| Formula | Case | Theory | Remark | Result |
|---|---|---|---|---|
| arsenic vacancy with H added, close to the interface between Al₂O₃ and As-terminated GaAs(001) | 0.7 Å below the upper Al₂O₃/As-terminated GaAs(001) interface (interface 1), in the GaAs | HISS | one site in one model; the glass itself may hold the carrier; its depth differs with its charge; the same calculation in HSE06 missed its lab check | thermodynamic charge transition level ε(0/-1) referenced to the GaAs valence band maximum 1.01 eV |
| interstitial H atom near the interface of HfO₂ with GaAs(110) | 1.7 Å into the amorphous HfO2 from interface 2, the lower (110) face of GaAs against HfO2, bonded to 1 O at charge +1, bonded to 1 Ga + 1 Hf at charge -1 | TASK | one site in one model; its depth differs with its charge; the same calculation in HSE06 missed its lab check | thermodynamic charge transition level ε(+1/-1) referenced to the GaAs valence band maximum 0.68 eV |